First-principles data

According to EAM (force field), Ni2PdCo (space group C2/m) (-1% uniaxial strain along [100]) has an E_strained − E_unstrained of 0.767 meV/atom and a longitudinal stress in uniaxial tension (+) or compression (−) of -2.038 GPa.
At the PBEsol level, Al2NiRh (space group C2/m) shows a calculated Eg of 0.0 eV.
At the PBEsol level, Mn5Fe5B4Si2 (space group Cm) (-3% biaxial strain in the (001) plane) shows a magnetic moment of 0.9 μB/atom.
At the rev-vdW-DF2 level, Ge3Ga2Te6 (space group R3m) (+1% biaxial strain in the (0001) plane) shows a near-Fermi-level density of states (DOS, window half-width ≈ 0.4 eV) of 0.331 states/eV per atom, an E_strained − E_unstrained of 1.349 meV/atom and an average in-plane stress (σxx + σyy)/2 (tensile > 0) of 0.815 GPa.